Calculated properties

WF3 in C2/m, +1.6% biaxial strain in the (001) plane by optB86b-vdW -> calculated minimum direct energy gap 0.559 eV